First-principles data

r2SCAN+rVV10 run on α-cristobalite SiO2(101) with 4.9 single silanols per nm², gain peak (mostly the symmetric C-H stretch of CH3 bonded to C) in the infrared difference spectrum (after less before, reacting groups only, field normal to the surface, 20 cm-1 line width) of the step O-H* + Hf(MeCp)2Me(OMe) → O-Hf(MeCp)Me(OMe)* + MeCpH, 1.6 nm² cell (remark: not checked against measurements; the product may have lower forms) finished: infrared intensity gained (per cell, as that of one line of the same height) = 18 km/mol